First-principles data

With DFT-r2SCAN, we obtain for orthorhombic Ga1 Se8 Ti2 V2(001) [Imm2] (terminated by 2 Se over 2 Se and 2 Ti, from the bulk band edges) an ionization energy of 5.33 eV. Calculations on rhombohedral ordered ZnTe$_{0.2}$Se$_{0.8}$(01-120) [R3m] (terminated by Zn$_5$TeSe$_4$ over Zn$_5$TeSe$_4$, from the bulk band edges) with DFT-r2SCAN yield an ionization energy of 5.13 eV. Calculations on the (012) surface of K2(OH)Br [P21/m] (ending in H (out of KHBr) over O, K, KBr (out of KHBr) and KHBr, from the bulk band edges) with DFT-HSE06 yield an ionization energy of 6.06 eV. With DFT-HSE06, we obtain for monoclinic O5 Sr2 W1(100) [C2/c] (terminated by Sr over 2 O, from the bulk band edges) an ionization energy of 4.39 eV. With DFT-r2SCAN, we obtain for monoclinic B4 Ba2 O11 Sc2(001) [C2/c] (terminated by a half layer of Sc$_2$O$_2$ over O, from the bulk band edges) an ionization energy of 5.35 eV. With DFT-HSE06, we obtain for trigonal Cu2 Ge1 S4 Sr1(10-10) [P3$_2$21] (terminated by S over Cu, from the bulk band edges) an ionization energy of 5.46 eV. Calculations on monoclinic Cu2 Ga2 S3 Te1(20-1) [C2] (terminated by S over Ga, from the bulk band edges) with DFT-HSE06 yield an ionization energy of 5.80 eV. Calculations on monoclinic Cu1 Mg9 O10(113) [C2/m] (terminated by Cu1 Mg9 O10 over Cu1 Mg9 O10, from the bulk band edges) with DFT-r2SCAN yield an ionization energy of 3.96 eV. With DFT-HSE06, we obtain for monoclinic Lu1 O4 W1(001) [P2/c] (terminated by a half layer of O over a half layer of O and O, from the bulk band edges) an ionization energy of 5.14 eV. Calculations on cubic ordered Mg$_{0.25}$Zn$_{0.75}$S(100) [P-43m] (terminated by a half layer of Zn over 2 S, from the bulk band edges) with DFT-HSE06 yield an ionization energy of 6.51 eV. Calculations on the (110) surface of MgIn2F4 [C2/c] (ending in In over F, from the bulk band edges) with DFT-r2SCAN yield an ionization energy of 4.17 eV. Calculations on the (210) surface of rock-salt RbF [Fm-3m] (ending in RbF over RbF, from the bulk band edges) with DFT-HSE06 yield an ionization energy of 7.28 eV. Calculations on the (114) surface of Mg3CdTe4 [P-4m2] (ending in Mg3CdTe4 over Mg3CdTe4, from the bulk band edges) with r2SCAN+rVV10 yield an ionization energy of 5.96 eV. Calculations on hexagonal ordered W$_{0.75}$Mo$_{0.25}$Se$_2$(0001) [P-6m2] (terminated by Se over W, Se, Se, W, Se, Se and Mo, from the bulk band edges) with DFT-HSE06 yield an ionization energy of 5.21 eV. Calculations on tetragonal Ba$_2$YCu$_3$O$_6$(103) (terminated by O over O and O, from the bulk band edges) with DFT-r2SCAN yield an ionization energy of 4.37 eV. Calculations on tetragonal Ba2 Cu3 O6 Tm1(103) [P4/mmm] (terminated by O over O and O, from the bulk band edges) with DFT-r2SCAN (remark: 4f levels left out) yield an ionization energy of 4.39 eV. With DFT-HSE06, we obtain for triclinic As3 H5 O10(111) [P-1] (terminated by H over a half layer of O, a half layer of O and O, from the bulk band edges) an ionization energy of 9.89 eV. Calculations on the (31-1) surface of ThTi2O6 [C2/c] (ending in 2 O over O, from the bulk band edges) with DFT-r2SCAN yield an ionization energy of 7.11 eV. Calculations on the (001) surface of SrCu2O4 [I41/a] (ending in half a plane of Cu over 2 O, from the bulk band edges) with DFT-HSE06 yield an ionization energy of 6.23 eV. With DFT-HSE06, we obtain for cubic Cl6 Pt1 Tl2(111) [Fm-3m] (terminated by TlCl$_3$ over Pt, from the bulk band edges) an ionization energy of 7.54 eV. Calculations on triclinic C$_7$H$_7$NO$_5$U(01-1) [P-1] (terminated by H (out of CH) over H, C, a half layer of C, H, C, O, C (out of CH) and HN, from the bulk band edges) with r2SCAN+rVV10 yield an ionization energy of 6.22 eV. Calculations on monoclinic Al2 Cu2 Se3 Te1(001) [C2] (terminated by Cu over Te, from the bulk band edges) with DFT-r2SCAN yield an ionization energy of 5.03 eV. With DFT-HSE06, we obtain for trigonal Al1 Ca1 H1 Si1(10-10) [P3m1] (terminated by Ca over Si, from the bulk band edges) an ionization energy of 2.69 eV. With r2SCAN+rVV10, we obtain for tetragonal In2 Sn1 Te1(101) [I-42d] (terminated by a half layer of In over Sn, from the bulk band edges) an ionization energy of 4.42 eV.